Calculations on SrAlNbO5(10-2) (No. 15) (top layer 2 O, then SrAlNbO, from the bulk band edges) with DFT-r2SCAN yield an electron affinity of 3.26 eV.

Calculations on a Vac_S-H_i pair in 2H-molybdenum disulfide (No. 194) with DFT-HSE06 yield an E(+/0) - E_VBM of 0.13 eV, an E_CBM - E(+/0) of 1.31 eV, an E(0/−) - E_VBM of 0.68 eV and an E_CBM - E(0/−) of 0.76 eV.

With r2SCAN with HSE06 band edges, we obtain for the S_i defect in SrCa5S6 (No. 12) a zero-phonon line for electron capture in charge state +1 of 2.96 eV, an E_rel (e⁻ capture at q = +1) of 0.52 eV, a PL band maximum ħω_max for radiative capture of a CBM electron in charge state +1 of 2.44 eV and a PL FWHM (300 K, electron capture, initial charge +1) of 0.41 eV.

Calculations on C10H12Br10S8(001) (No. 2) (top layer H, then H and C, from the bulk band edges) with r2SCAN+rVV10 yield an E_vac − E_VBM of 5.11 eV.

Calculations on PbFCl-type praseodymium oxychloride(103) (No. 129) (top layer Cl, then PrO) with DFT-r2SCAN yield a surface energy γ of 0.66 J/m^2.

Calculations on the Vac_Mg defect in magnesium selenate (MgSeO4) (No. 62) (in equilibrium with the phases into which the crystal would decompose) with r2SCAN with HSE06 band edges yield a defect formation energy of the +4 charge state for E_F at the valence band edge of 1.56 eV, a defect formation energy of the +2 charge state for E_F at the valence band edge of 2.07 eV, a defect formation energy of the +1 charge state for E_F at the valence band edge of 2.66 eV, a defect formation energy of the -1 charge state for E_F at the valence band edge of 5.42 eV and a defect formation energy of the -2 charge state for E_F at the valence band edge of 8.02 eV.

With DFT-HSE06, we obtain for C on O's site next to F on O's site in alpha-quartz SiO2 (P3221) (remark: the host may rearrange around C_O–F_O(+3); C_O–F_O(+3) may not be converged) a μ_spin(q = +3) of 0 μ_B.

Calculations on cubic Laves phase ScIr2(111) (top layer a half layer of Ir, then Sc) with DFT-r2SCAN yield a mean in-plane tensile surface stress of 2.4 N/m.